ZrO2 in P42/nmc; MS1 (remark: doubtful); hole effective mass mh* harmonically averaged over directions: 1.515 m₀
AgAlLa4Zn2 in C2/m, C2/m-type ordering; WC; calculated bandgap: 0.00 eV
CoNb2W in R-3m; PET-OMat-S (machine-learned potential); second-order elastic constant C11: 187.7 GPa; second-order elastic constant C12: 255.8 GPa; second-order elastic constant C13: 135.8 GPa; second-order elastic constant C33: 309.8 GPa; second-order elastic constant C44: -157.1 GPa
BaPb3 in R-3m; DFT-PBEsol; volume: 32.7 Å³ per atom
Nb2S3Se3V in P3m1; rev-vdW-DF2; volume: 19.6 Å³ per atom
WNi5PtCu5 in Cm, at 2.5 GPa; EAM (force field) (remark: doubtful: it relaxed to a cell whose proportions differ from the given one's by over 8%); volume: 11.5 Å³ per atom
S2Se4W3 in P3m1, +0.5% strain applied along the [11-20] axis; rev-vdW-DF2; calculated Eg^dir: 0.762 eV
layered perovskite strontium pyroniobate in Cmc2_1; DFT-r2SCAN (remark: doubtful); hole effective mass mh* harmonically averaged over directions: 1.985 m₀
Ge8Si3Sn in P3m1; PET-MAD-S 1.6 (machine-learned potential); bulk elastic modulus: 65 GPa
Er2STe in R-3m; HISS; calculated bandgap: 0.00 eV
Cu3Mg4Ru in P4/mmm; DFT-r2SCAN; E_form: -0.03 eV per atom
MgZnHg4S2Se4 in Cm; DFT-HSE06; volume: 26.5 Å³ per atom